When Hg3V2O8 (Cmce) is calculated with r2SCAN (remark: with a line 93% as strong at 884 cm⁻¹), the strongest Raman line above 50 cm⁻¹ is 344 cm⁻¹.
We ran r²SCAN+rVV10 on V4SnO12 (No. 5) and found that its density is 3.49 g/cm³, its energy above competing phases is 57 meV/atom and its cohesive energy is 5.73 eV/atom.